Q: What does r2SCAN give for Tb2Pd2Sn [P4/mbm]?
A: The 400–700 nm absorption cross section per volume of a sphere in water in the small-particle limit is 16 μm²/μm³ and the 700–1350 nm absorption cross section per volume of a sphere in water in the small-particle limit is 6.5 μm²/μm³.

Q: What does r2SCAN give for CaHfIr [P4/nmm]?
A: The stiffness coefficient c11 is 114 GPa, the stiffness coefficient c12 is 79.9 GPa, the stiffness coefficient c13 is 56.9 GPa, the stiffness coefficient c33 is 76.0 GPa, the stiffness coefficient c44 is 10.7 GPa and the stiffness coefficient c66 is 41.1 GPa.